Calculated properties

When PaCF (P63mc) is calculated with r²SCAN, the density is 9.79 g/cm³, the energy above competing phases is 47 meV/atom and the cohesive energy is 6.89 eV/atom.
When 2H-tantalum disulfide is calculated with r²SCAN+rVV10, the density is 6.96 g/cm³ and the cohesive energy is 6.05 eV/atom. When TaS2 (P63/mmc) is measured, the density is 6.86 g/cm³ (hexagonal). When TaS2 (phase not stated) is measured, the cohesive energy is 5.87 eV per atom.